| compound | symmetry | system | method | result | measured |
|---|---|---|---|---|---|
| tetragonal MnAl3 | I4/mmm | spin-unpolarized | r²SCAN | density 4.16 g/cm³; cohesive energy 3.52 eV/atom; states at Fermi level 1.255 per eV per atom | MnAl3 (phase not stated): density = 3.896 g/cm³ (X-ray) |
| monoclinic BaLaF5 | P21/m | - | r²SCAN+rVV10 | density 5.66 g/cm³; energy above competing phases 35 meV/atom; cohesive energy 5.95 eV/atom | - |
| triclinic PbCuF6 | P-1 | - | r²SCAN+U | density 5.84 g/cm³; energy above competing phases -15 meV/atom | - |
| hexagonal Zr5Si3H | P63/mcm | - | r²SCAN | density 5.76 g/cm³; cohesive energy 5.82 eV/atom; states at Fermi level 0.457 per eV per atom | - |
| delafossite CuGaO2 | R-3m | - | r²SCAN+U+rVV10 | density 6.34 g/cm³; energy above competing phases -33 meV/atom | density = 6.034 g/cm³ (X-ray) |
| monoclinic TaWO5 | C2/c | - | r²SCAN+U | density 8.67 g/cm³; energy above competing phases 29 meV/atom | - |
| rhombohedral Sr6FeRh3O12 | R32 | - | r²SCAN+U | density 6.12 g/cm³; energy above competing phases 8 meV/atom | - |
| cubic Sc6Ga2O | Fm-3m | - | r²SCAN | density 4.21 g/cm³; energy above competing phases 47 meV/atom; cohesive energy 4.68 eV/atom; states at Fermi level 0.73 per eV per atom | - |
| rhombohedral PbBi6Te10 | R-3m | - | r²SCAN+rVV10 | density 7.63 g/cm³; energy above competing phases -1 meV/atom; cohesive energy 2.82 eV/atom | - |
| Co2Ni5 | C2/m | - | r²SCAN | density 9.23 g/cm³; energy above competing phases 15 meV/atom; cohesive energy 4.67 eV/atom; states at Fermi level 0.88 per eV per atom | - |
| orthorhombic Na4AgCl5 | Immm | - | r²SCAN+rVV10 | density 2.93 g/cm³; energy above competing phases 5 meV/atom; cohesive energy 3.27 eV/atom | - |
| hexagonal CaAgBi | P63mc | - | r²SCAN+rVV10 | density 7.57 g/cm³; energy above competing phases -25 meV/atom; cohesive energy 3.29 eV/atom | - |
| tetragonal FeRh2Cd | P4/mmm | - | r²SCAN | density 10.48 g/cm³; energy above competing phases 0 meV/atom; cohesive energy 4.39 eV/atom; states at Fermi level 0.28 per eV per atom | - |
| monoclinic NaSbI4 | C2/m | - | r²SCAN+rVV10 | density 4.67 g/cm³; energy above competing phases 24 meV/atom; cohesive energy 2.33 eV/atom | - |
| ZrSeS | P21/m | - | r²SCAN+rVV10 | density 4.58 g/cm³; energy above competing phases 2 meV/atom; cohesive energy 5.58 eV/atom | - |
| TbPt2Sn | P63/mmc | - | r²SCAN | density 13.71 g/cm³; energy above competing phases -26 meV/atom; states at Fermi level 0.45 per eV per atom | - |
| tetragonal Th2SiN2 | I4/mmm | - | r²SCAN | density 8.20 g/cm³; energy above competing phases 181 meV/atom; cohesive energy 6.53 eV/atom; states at Fermi level 0.31 per eV per atom | - |
| ThP2 | Pnma | - | r²SCAN | density 7.39 g/cm³; energy above competing phases 29 meV/atom; cohesive energy 5.48 eV/atom; states at Fermi level 0.11 per eV per atom | - |
| orthorhombic Pb2ScSbO6 | Imm2 | - | r²SCAN | density 8.30 g/cm³; energy above competing phases 23 meV/atom; cohesive energy 4.98 eV/atom | - |
| orthorhombic AgMg2AlSe4 | Pmn21 | - | r²SCAN+rVV10 | density 4.11 g/cm³; energy above competing phases 10 meV/atom; cohesive energy 3.75 eV/atom | - |
| orthorhombic Y3SiTe2 | Immm | - | r²SCAN+rVV10 | density 5.48 g/cm³; energy above competing phases 20 meV/atom; cohesive energy 5.25 eV/atom; states at Fermi level 0.33 per eV per atom | - |
| cubic Ga8BiAs7 | F-43m | - | r²SCAN+rVV10 | density 5.70 g/cm³; energy above competing phases 37 meV/atom; cohesive energy 3.36 eV/atom | - |
| tetragonal Ni12Pt3Al | P4/mmm | - | r²SCAN | density 11.72 g/cm³; energy above competing phases 39 meV/atom; cohesive energy 4.94 eV/atom; states at Fermi level 1.12 per eV per atom | - |
| orthorhombic V3Mo2B6 | Cmmm | spin-unpolarized | r²SCAN | density 6.77 g/cm³; cohesive energy 6.42 eV/atom; states at Fermi level 0.461 per eV per atom | - |
| rhombohedral ZnIn2SnO6 | R3 | - | r²SCAN | density 7.02 g/cm³; energy above competing phases 40 meV/atom; cohesive energy 4.43 eV/atom | - |
| monoclinic YScSi2O7 | C2 | - | r²SCAN | density 3.75 g/cm³; energy above competing phases -1 meV/atom; cohesive energy 6.87 eV/atom | - |
| tetragonal Ca2Mg2As2O | I4/mmm | - | r²SCAN+rVV10 | density 3.72 g/cm³; energy above competing phases 6 meV/atom; cohesive energy 4.20 eV/atom | - |
| tetragonal PtCrO4 | I41md | - | r²SCAN+U | density 8.41 g/cm³; energy above competing phases -14 meV/atom; states at Fermi level 0.33 per eV per atom | - |
| stannite-type Cu2MnSnS4 | - | - | r²SCAN+U | density 4.31 g/cm³ | density = 4.343 g/cm³ (tetragonal, X-ray density) |
| CaSi2O5 | P-1 | - | r²SCAN | density 3.55 g/cm³; energy above competing phases 62 meV/atom; cohesive energy 6.32 eV/atom | - |
| tetragonal CaNi2GeAs | I4mm | - | r²SCAN | density 6.22 g/cm³; energy above competing phases 14 meV/atom; cohesive energy 4.29 eV/atom; states at Fermi level 0.60 per eV per atom | - |
| AgGaGeTe4 | I-4 | - | r²SCAN+rVV10 | density 5.86 g/cm³; energy above competing phases -11 meV/atom; cohesive energy 3.10 eV/atom | - |